{"formula": "a free-standing (101) film of 2 cation layers cut from polar orthorhombic (Pmn21) HfO2", "case": "indexed on a 3.4 × 5.1 × 3.8 Å cell, bare, faces named by its polarization as cut", "xc": "one-shot HSE06 on r²SCAN+rVV10 orbitals and geometries", "remark": "not checked against measurements", "bulk energy of the parent phase with respect to monoclinic P21/c bulk [meV per cation]": 136.2}
{"formula": "free-standing (100) slab of tetragonal (P42/nmc) ZrO2 with 8 cation layers", "case": "3.6 x 3.6 x 5.2 Å reference cell for hkl, uncovered surfaces", "xc": "LDA on r²SCAN+rVV10 geometries", "remark": "not checked against measurements", "bulk energy of the parent phase with respect to monoclinic P21/c bulk [meV per cation]": 54.7}